Calculated properties

At the r²SCAN level, S3O8 in No. 1 shows a formation energy of -1.06 eV/atom.